{"formula": "ZnNbPt2", "sg": "P4/mmm", "case": "lattice parameters set to MgNbPt2 values", "xc": "HSE06", "density of states within about 0.2 eV of the Fermi energy [states/eV per atom]": 0.266}
{"formula": "Pt2Au3", "sg": "R-3m", "case": "(0001) in-plane biaxial strain of -1%", "xc": "r²SCAN", "density of states within about 0.2 eV of the Fermi energy [states/eV per atom]": 0.418, "strain energy [meV per atom]": 3.015, "average in-plane normal stress (+ tensile, − compressive) [GPa]": -3.018}
{"formula": "Ag4Si", "sg": "Cmmm", "xc": "HSE06", "density of states within about 0.2 eV of the Fermi energy [states/eV per atom]": 0.310}
{"formula": "ZrCu2Cd", "sg": "Fm-3m", "case": "on the lattice of ZrCu2Ga", "xc": "HSE06", "density of states within about 0.2 eV of the Fermi energy [states/eV per atom]": 0.241, "average Fermi velocity [10⁵ m/s]": 6.935}
{"formula": "TaO", "sg": "R-3m", "case": "at 8 GPa", "xc": "GGA-PBEsol", "density of states within about 0.2 eV of the Fermi energy [states/eV per atom]": 0.412, "average Fermi velocity [10⁵ m/s]": 8.055}
{"formula": "LuO2", "sg": "P-1", "xc": "r²SCAN", "density of states within about 0.2 eV of the Fermi energy [states/eV per atom]": 0.483}
{"formula": "La2Rh4NiPdB2", "sg": "I4/mmm", "case": "+3% axial strain in the [001] direction", "xc": "optB86b-vdW", "density of states within about 0.2 eV of the Fermi energy [states/eV per atom]": 0.231}
{"formula": "La2AsSe", "sg": "P4/mmm", "xc": "LDA (VWN)", "density of states within about 0.2 eV of the Fermi energy [states/eV per atom]": 0.427, "average Fermi velocity [10⁵ m/s]": 6.083}
{"formula": "La2Rh2Ag", "sg": "P2/m", "case": "(001) in-plane biaxial strain of +2.4%", "xc": "vdW-DF", "density of states within about 0.2 eV of the Fermi energy [states/eV per atom]": 0.623}
{"formula": "iron monosilicide (FeSi)", "sg": "P6/mmm", "case": "lattice parameters set to FeGe values", "xc": "r2SCAN+rVV10", "density of states within about 0.2 eV of the Fermi energy [states/eV per atom]": 0.564, "DOS spin polarization near EF [%]": -5.57, "highest spin magnetic moment among all atomic sites [μB]": 2.286}
{"formula": "Hf3Se", "sg": "Cmcm", "case": "on the lattice of Ti3Se", "xc": "HSEsol", "density of states within about 0.2 eV of the Fermi energy [states/eV per atom]": 0.297}
{"formula": "tin antimonide (SnSb)", "sg": "R3m", "case": "lattice parameters set to BiSb values", "xc": "TM", "density of states within about 0.2 eV of the Fermi energy [states/eV per atom]": 0.515, "average Fermi velocity [10⁵ m/s]": 10.86}